DFT results

Within LDA on r2SCAN+rVV10 geometries, a t-Hf0.5Zr0.5O2 (100) slab in vacuum (P42/nmc, 12 cation layers) (indices based on a 3.6 × 3.6 × 5.2 Å unit cell, layered Hf/Zr ordering, bare surfaces) (remark: not checked against measurements) is found to have an abs(E_vac(top face) − E_vac(bottom face)) of 0.01 eV. Within r2SCAN+rVV10, an unsupported 4-cation-layer slab model of the rutile (P42/mnm) SnO2 (110) surface (2×1 slab, coverage of 4 HF per 43 Å² on each face) (remark: not checked against measurements; some molecules are loosely bound and turn easily; sensitive to the arrangement of H) is found to have an abs(E_vac(top face) − E_vac(bottom face)) of 0.00 eV and an IP − IP_bare (each from the bulk valence band edge and averaged over both faces) of 0.57 eV. a free-standing (011) film of 8 cation layers cut from antipolar orthorhombic (Pbca) HfO2 (indexed on a 10.0 × 5.2 × 5.0 Å cell, with 6 H2O taken up on each face per 72 Å² cell) was studied in PBEsol on r2SCAN+rVV10 geometries (remark: not checked against measurements; some molecules are loosely bound and turn easily; sensitive to the arrangement of H), where its abs(E_vac(top face) − E_vac(bottom face)) equals 0.00 eV. a free-standing (001) film of 6 cation layers cut from tetragonal (P42/nmc) ZrO2 (indexed on a 3.6 × 3.6 × 5.2 Å cell, with 1 NH3 taken up on each face per 26 Å² cell) was studied in LDA on r2SCAN+rVV10 geometries (remark: not checked against measurements; the film left that phase as it relaxed, and what it became depends on the search; sensitive to the arrangement of H), where its abs(E_vac(top face) − E_vac(bottom face)) equals 0.00 eV. a free-standing (111) film of 5 cation layers cut from cubic (fluorite, Fm-3m) CeO2 (with 5 HF taken up on each face per 51 Å² cell) was studied in r2SCAN on r2SCAN+rVV10 geometries (remark: not checked against measurements; some molecules are loosely bound and turn easily; sensitive to the arrangement of H), where its abs(E_vac(top face) − E_vac(bottom face)) equals 0.00 eV. Within r2SCAN+rVV10, an isolated ZnO(100) slab of 8 cation planes built from the B1 (Fm-3m) phase (2×2 slab, coverage of 2 H2O per 36 Å² on each face) (remark: not checked against measurements; sensitive to the arrangement of H) is found to have an abs(E_vac(top face) − E_vac(bottom face)) of 0.01 eV and an IP − IP_bare (each from the bulk valence band edge and averaged over both faces) of -0.14 eV. a free-standing (01-11) film of 6 cation layers cut from hexagonal (P-3m1) La2O3 (indexed on a 3.9 × 3.9 × 6.1 Å cell, 2×1 cell, with 3 HF taken up on each face per 55 Å² cell) was studied in r2SCAN+rVV10 (remark: not checked against measurements; sensitive to the arrangement of H), where its abs(E_vac(top face) − E_vac(bottom face)) equals 0.01 eV and its IP − IP_bare (each from the bulk valence band edge and averaged over both faces) equals 0.48 eV. Within r2SCAN+rVV10, a (110)-cut slab of alpha-PbO2-type GeO2 (Pbcn) with 4 cationic layers and vacuum on both sides (hkl in the 4.3 × 5.3 × 4.8 Å cell setting, 2 H2O/33 Å² adsorbed on each face) (remark: not checked against measurements; sensitive to the arrangement of H) is found to have an abs(E_vac(top face) − E_vac(bottom face)) of 0.00 eV and an IP − IP_bare (each from the bulk valence band edge and averaged over both faces) of -0.53 eV.